{"formula": "amorphous indium gallium oxide (1:5 In:Ga) with one O replaced by F", "case": "in place of an O atom that had two Ga neighbors at 1.85 and 1.86 Å and one In neighbor at 2.18 Å", "xc": "HISS", "remark": "a learned potential made the glass; not checked against measurements; one site in one model", "Fermi level, counted upwards from the conduction band minimum, at which the ion takes two electrons and parts into a neutral O vacancy and a distant ion (charge +1) [eV]": -0.08}